{"compound": "Ru(cyclo[CH2CHCHCHCHCH])(CO)3 adsorbed on Ru(0001)", "method": "r2SCAN+rVV10//rev-vdW-DF2", "remark": "the same calculation in rev-vdW-DF2 missed its lab check; some starts fell apart, so it may be short-lived", "energy of formation from Ru(s), CH4(g), H2O(g) and H2(g) [eV]": 9.54}